First-principles data

* Hf5Ca3C5O3 (R3m): r2SCAN mass density 8.91 g/cm3, energy above the convex hull of competing phases 160 meV atom⁻¹, E_coh 7.02 eV atom⁻¹, density of states at the Fermi level 0.31 per eV per atom
* GaLaSe3 (Pnma): r2SCAN mass density 6.30 g/cm3, energy above the convex hull of competing phases 107 meV atom⁻¹, E_coh 4.30 eV atom⁻¹
* Ru6Dy2CsGe4As2 (I4/mmm): r2SCAN mass density 8.31 g/cm3, energy above the convex hull of competing phases 3 meV atom⁻¹, density of states at the Fermi level 0.28 per eV per atom
* CoCuO2 (P63/mmc): r2SCAN mass density 6.56 g/cm3, energy above the convex hull of competing phases -57 meV atom⁻¹, E_coh 4.69 eV atom⁻¹
* BaGe2O3 (R32): r2SCAN mass density 4.45 g/cm3, energy above the convex hull of competing phases 253 meV atom⁻¹, E_coh 4.89 eV atom⁻¹
* MgAl2Te4 (P63mc): rev-vdW-DF2 mass density 4.49 g/cm3, energy above the convex hull of competing phases 32 meV atom⁻¹
* ZrYCN (P4/mmm): r2SCAN mass density 6.18 g/cm3, energy above the convex hull of competing phases 105 meV atom⁻¹, E_coh 6.93 eV atom⁻¹, density of states at the Fermi level 0.07 per eV per atom
* Nb5KO13 (Fmmm), nonmagnetic calculation: r2SCAN mass density 4.03 g/cm3, E_coh 6.49 eV atom⁻¹
* Hf2S3 (C2/m): r2SCAN mass density 7.61 g/cm3, energy above the convex hull of competing phases 5 meV atom⁻¹, E_coh 6.08 eV atom⁻¹, density of states at the Fermi level 0.40 per eV per atom
* Mg12Zn3TcTe16 (I-43m): r2SCANh mass density 4.16 g/cm3, energy above the convex hull of competing phases 62 meV atom⁻¹
* TlAlTiGeO6 (C2): r2SCAN mass density 3.59 g/cm3, energy above the convex hull of competing phases 67 meV atom⁻¹, E_coh 5.57 eV atom⁻¹
* Tl2Ti2HfC2 (R-3m): r2SCAN mass density 10.38 g/cm3, energy above the convex hull of competing phases 86 meV atom⁻¹, E_coh 5.65 eV atom⁻¹, density of states at the Fermi level 0.50 per eV per atom
* Ir3W5Nb8 (Pmmm): r2SCAN mass density 13.95 g/cm3, energy above the convex hull of competing phases 60 meV atom⁻¹, E_coh 7.32 eV atom⁻¹, density of states at the Fermi level 0.62 per eV per atom
* NiCr2O7 (P-1): r2SCAN+U mass density 2.78 g/cm3, energy above the convex hull of competing phases 32 meV atom⁻¹
* LaLiRb2H6 (Fm-3m): r2SCAN mass density 2.93 g/cm3, energy above the convex hull of competing phases 189 meV atom⁻¹, E_coh 2.38 eV atom⁻¹
* Cd3Co3Sc4 (P4/mmm): r2SCAN mass density 6.43 g/cm3, energy above the convex hull of competing phases 31 meV atom⁻¹, E_coh 3.63 eV atom⁻¹, density of states at the Fermi level 0.22 per eV per atom